Calculated properties

* Ca8 Cu2 Pd1 (Cm): r2SCAN mean Bader basin volume (Ca) 22.4 Å³, mean Bader basin volume (Pd) 59.3 Å³, mean Bader basin volume (Cu) 56.3 Å³
* Ta2RuPt6 (C2/m): r2SCAN mean Bader basin volume (Ta) 11.8 Å³, mean Bader basin volume (Ru) 14.2 Å³, mean Bader basin volume (Pt) 16.9 Å³
* Ag4 Hf3 (I4/mmm): r2SCAN mean Bader basin volume (Hf) 17.1 Å³, mean Bader basin volume (Ag) 20.1 Å³
* Zr6CoSn2 (P-62m): r2SCAN mean Bader basin volume (Zr) 18.3 Å³, mean Bader basin volume (Co) 22.2 Å³, mean Bader basin volume (Sn) 30.2 Å³